Simulation summary

orthorhombic Hf2CN (Pmmn, No. 59)
functional: MS0
electronic density of states near the Fermi level (within about 0.2 eV): 0.182 states/eV per atom

AgPdSn2 (P4/mmm), on the lattice of AgInSn2
functional: DFT (LDA)
electronic density of states near the Fermi level (within about 0.2 eV): 0.449 states/eV per atom
average Fermi velocity: 7.306 10⁵ m/s

rhombohedral In2PSb (R3m, No. 160), at 3 gigapascals
functional: r2SCAN+SOC
electronic density of states near the Fermi level (within about 0.2 eV): 0.019 states/eV per atom

W4C3 (R3m)
functional: DFT-PBEsol
electronic density of states near the Fermi level (within about 0.2 eV): 0.470 states/eV per atom
Hill-averaged shear modulus G_H: 122.2 GPa
VRH-averaged elastic modulus E: 330.2 GPa
c11: 536.9 GPa
c12: 247.8 GPa
c13: 306.6 GPa